First-principles data

| formula | system | functional | remark | normal-component kinetic energy of the leaving fragment at 14.95 fs [eV] | normal-component kinetic energy of the leaving fragment at 29.46 fs [eV] | normal-component kinetic energy of the leaving fragment at 48.85 fs [eV] | normal-component kinetic energy of the leaving fragment at 71.98 fs [eV] | normal-component kinetic energy of the leaving fragment at 113.08 fs [eV] |
|---|---|---|---|---|---|---|---|---|
| initially clean Al(111) with 7.3 Cl atoms added per nm² | recoil ejection of AlCl2 from the surface, outward-normal kick to AlCl2 (2× Al-Cl surface bonds, Al at −2.07 Å relative to the highest atom), 0.83 nm² cell area, 0 K, one trajectory, 6.847 eV recoil, fragment comprising the kicked atoms and ligands that remained bound to them, less any that dissociated | r2SCAN molecular dynamics | the fragment may still share charge with the slab where its flight was stopped | 6.13 | 4.82 | 3.11 | 1.46 | 0.42 |